Calculations on the As_Si–v_O center in α-quartz SiO2 [P3_221, #154] (N↑ − N↓ equivalent to 1 μB at q = +2 and 0 μB at q = +1, higher-lying local minimum at q = +1) with r2SCAN meta-GGA (remark: it has rearranged away from the named sites; an unsure charge correction; such values missed their lab check) yield an accepting-mode phonon energy ħΩ for charge state +2, along the +2/+1 configuration coordinate of 30 meV, a ΔE_rel at q = +1, initial geometry q = +2 of 1.25 eV, a S_HR in charge state +1, from the geometry of charge state +2 of 30, an accepting-mode phonon energy ħΩ for charge state +1, along the +2/+1 configuration coordinate of 33 meV and an emission FWHM at 0 K for electron capture in charge state +2 of 0.64 eV.

With HSE06 hybrid DFT, we obtain for interstitial O in InGaZnO4 [P2/m] (with its cations ordered, net spin 1 μB at charge +1 and 0 μB at charge 0) (remark: such values missed their lab check) an accepting-mode phonon energy ħΩ for charge state +1, along the +1/0 configuration coordinate of 30 meV, a ΔE_rel at q = 0, initial geometry q = +1 of 1.50 eV, a S_HR in charge state 0, from the geometry of charge state +1 of 41, an accepting-mode phonon energy ħΩ for charge state 0, along the +1/0 configuration coordinate of 33 meV and an emission FWHM at 0 K for electron capture in charge state +1 of 0.58 eV.

Calculations on the Mg_Si–v_N center in β-Si3N4 (nitrogen site having 3 silicon neighbours, mean distance 1.73 Å, excess of spin-up over spin-down worth 1 μB at charge 0 and 0 μB at charge -1) with HISS (remark: one charge is never the lowest (negative U); such values missed their lab check) yield an accepting-mode phonon energy ħΩ for charge state 0, along the 0/-1 configuration coordinate of 27 meV, a ΔE_rel at q = -1, initial geometry q = 0 of 2.04 eV, a S_HR in charge state -1, from the geometry of charge state 0 of 45, an accepting-mode phonon energy ħΩ for charge state -1, along the 0/-1 configuration coordinate of 42 meV and an emission FWHM at 0 K for electron capture in charge state 0 of 0.65 eV.

With r2SCAN meta-GGA, we obtain for the point defect Li_Hf in baddeleyite-type HfO2 (N↑ − N↓ equivalent to 1 μB at q = -2 and 0 μB at q = -3) (remark: one charge is never the lowest (negative U); such values missed their lab check) an accepting-mode phonon energy ħΩ for charge state -2, along the -2/-3 configuration coordinate of 26 meV, a ΔE_rel at q = -3, initial geometry q = -2 of 1.21 eV, a S_HR in charge state -3, from the geometry of charge state -2 of 30, an accepting-mode phonon energy ħΩ for charge state -3, along the -2/-3 configuration coordinate of 35 meV and an emission FWHM at 0 K for electron capture in charge state -2 of 0.57 eV.

With r2SCAN meta-GGA, we obtain for the point defect Cr_In in c-In2O3 (indium site having 6 oxygen neighbours, mean distance 2.19 Å, excess of spin-up over spin-down worth 1 μB at charge +2 and 2 μB at charge +1) (remark: such values missed their lab check) an accepting-mode phonon energy ħΩ for charge state +2, along the +2/+1 configuration coordinate of 35 meV, a ΔE_rel at q = +1, initial geometry q = +2 of 1.01 eV, a S_HR in charge state +1, from the geometry of charge state +2 of 26 and an accepting-mode phonon energy ħΩ for charge state +1, along the +2/+1 configuration coordinate of 34 meV.

With r2SCAN meta-GGA, we obtain for the point defect Li_Ga in GaN (N↑ − N↓ equivalent to 2 μB at q = 0 and 1 μB at q = -1) (remark: such values missed their lab check) an accepting-mode phonon energy ħΩ for charge state 0, along the 0/-1 configuration coordinate of 25 meV, a ΔE_rel at q = -1, initial geometry q = 0 of 0.25 eV, a S_HR in charge state -1, from the geometry of charge state 0 of 4.4, an accepting-mode phonon energy ħΩ for charge state -1, along the 0/-1 configuration coordinate of 39 meV and an emission FWHM at 0 K for electron capture in charge state 0 of 0.30 eV.

With DD-r2SCAN, we obtain for the point defect Pd_Zn in ZnO (N↑ − N↓ equivalent to 2 μB at q = +2 and 3 μB at q = +1) (remark: a lower electronic state was found; one vibration describes it poorly; such values missed their lab check) an accepting-mode phonon energy ħΩ for charge state +2, along the +2/+1 configuration coordinate of 41 meV, a S_HR in charge state +1, from the geometry of charge state +2 of 41, an accepting-mode phonon energy ħΩ for charge state +1, along the +2/+1 configuration coordinate of 38 meV and an emission FWHM at 0 K for electron capture in charge state +2 of 0.43 eV.

With r2SCAN meta-GGA, we obtain for the point defect S_O in MgO (N↑ − N↓ equivalent to 1 μB at q = +1 and 0 μB at q = 0) (remark: such values missed their lab check) an accepting-mode phonon energy ħΩ for charge state +1, along the +1/0 configuration coordinate of 47 meV, a ΔE_rel at q = 0, initial geometry q = +1 of 0.78 eV, a S_HR in charge state 0, from the geometry of charge state +1 of 11, an accepting-mode phonon energy ħΩ for charge state 0, along the +1/0 configuration coordinate of 58 meV and an emission FWHM at 0 K for electron capture in charge state +1 of 0.59 eV.

Calculations on the point defect N_O in monoclinic Ga2O3 (O site with Ga coordination number 4 and average bond distance 2.01 Å, supercell moment 1 μB for charge 0, 0 μB for charge -1, metastable atomic arrangement for charge 0) with r2SCAN meta-GGA (remark: such values missed their lab check) yield an accepting-mode phonon energy ħΩ for charge state 0, along the 0/-1 configuration coordinate of 27 meV, a ΔE_rel at q = -1, initial geometry q = 0 of 1.36 eV, a S_HR in charge state -1, from the geometry of charge state 0 of 31, an accepting-mode phonon energy ħΩ for charge state -1, along the 0/-1 configuration coordinate of 40 meV and an emission FWHM at 0 K for electron capture in charge state 0 of 0.57 eV.

Calculations on the point defect Si_P in InP (N↑ − N↓ equivalent to 1 μB at q = 0 and 0 μB at q = -1) with HSE06 hybrid DFT (remark: such values missed their lab check) yield an accepting-mode phonon energy ħΩ for charge state 0, along the 0/-1 configuration coordinate of 13 meV, a ΔE_rel at q = -1, initial geometry q = 0 of 0.17 eV, a S_HR in charge state -1, from the geometry of charge state 0 of 8.4, an accepting-mode phonon energy ħΩ for charge state -1, along the 0/-1 configuration coordinate of 18 meV and an emission FWHM at 0 K for electron capture in charge state 0 of 0.15 eV.

With r2SCAN meta-GGA, we obtain for interstitial O in alpha-Al2O3 [R-3c] (net spin 1 μB at charge +1 and 0 μB at charge 0) (remark: such values missed their lab check) an accepting-mode phonon energy ħΩ for charge state +1, along the +1/0 configuration coordinate of 41 meV, a ΔE_rel at q = 0, initial geometry q = +1 of 1.68 eV, a S_HR in charge state 0, from the geometry of charge state +1 of 28, an accepting-mode phonon energy ħΩ for charge state 0, along the +1/0 configuration coordinate of 53 meV and an emission FWHM at 0 K for electron capture in charge state +1 of 0.50 eV.

With HSE06 hybrid DFT, we obtain for interstitial F in monoclinic ZrO2 [P21/c] (net spin 1 μB at charge 0 and 0 μB at charge -1, in a metastable form at charge 0) (remark: such values missed their lab check) an accepting-mode phonon energy ħΩ for charge state 0, along the 0/-1 configuration coordinate of 36 meV, a ΔE_rel at q = -1, initial geometry q = 0 of 1.64 eV, a S_HR in charge state -1, from the geometry of charge state 0 of 38, an accepting-mode phonon energy ħΩ for charge state -1, along the 0/-1 configuration coordinate of 39 meV and an emission FWHM at 0 K for electron capture in charge state 0 of 0.65 eV.

Calculations on the point defect v_Si in zinc-blende SiC (N↑ − N↓ equivalent to 1 μB at q = +1 and 0 μB at q = 0) with DD-r2SCAN (remark: the same atoms are lower as another defect; may be a broken-symmetry spin state; the spin is unsure; such values missed their lab check) yield an accepting-mode phonon energy ħΩ for charge state +1, along the +1/0 configuration coordinate of 51 meV, a ΔE_rel at q = 0, initial geometry q = +1 of 0.23 eV, a S_HR in charge state 0, from the geometry of charge state +1 of 3.0, an accepting-mode phonon energy ħΩ for charge state 0, along the +1/0 configuration coordinate of 62 meV and an emission FWHM at 0 K for electron capture in charge state +1 of 0.34 eV.

Calculations on the point defect v_La in hexagonal La2O3 (N↑ − N↓ equivalent to 1 μB at q = -2 and 0 μB at q = -3) with HISS (remark: one charge is never the lowest (negative U); such values missed their lab check) yield an accepting-mode phonon energy ħΩ for charge state -2, along the -2/-3 configuration coordinate of 22 meV, a ΔE_rel at q = -3, initial geometry q = -2 of 1.39 eV, a S_HR in charge state -3, from the geometry of charge state -2 of 49, an accepting-mode phonon energy ħΩ for charge state -3, along the -2/-3 configuration coordinate of 24 meV and an emission FWHM at 0 K for electron capture in charge state -2 of 0.52 eV.

With r2SCAN meta-GGA, we obtain for interstitial B in zinc-blende SiGe [F-43m] (an ordered alloy, net spin 1 μB at charge 0 and 0 μB at charge -1, in a metastable form at charge 0) (remark: one charge is never the lowest (negative U); such values missed their lab check) an accepting-mode phonon energy ħΩ for charge state 0, along the 0/-1 configuration coordinate of 11 meV, a ΔE_rel at q = -1, initial geometry q = 0 of 0.30 eV, a S_HR in charge state -1, from the geometry of charge state 0 of 24, an accepting-mode phonon energy ħΩ for charge state -1, along the 0/-1 configuration coordinate of 12 meV and an emission FWHM at 0 K for electron capture in charge state 0 of 0.12 eV.

With DD-r2SCAN, we obtain for the point defect N_Ge in Ge (N↑ − N↓ equivalent to 1 μB at q = 0 and 0 μB at q = -1, higher-lying local minimum at q = 0) (remark: such values missed their lab check) an accepting-mode phonon energy ħΩ for charge state 0, along the 0/-1 configuration coordinate of 16 meV, a ΔE_rel at q = -1, initial geometry q = 0 of 0.24 eV, a S_HR in charge state -1, from the geometry of charge state 0 of 15, an accepting-mode phonon energy ħΩ for charge state -1, along the 0/-1 configuration coordinate of 16 meV and an emission FWHM at 0 K for electron capture in charge state 0 of 0.08 eV.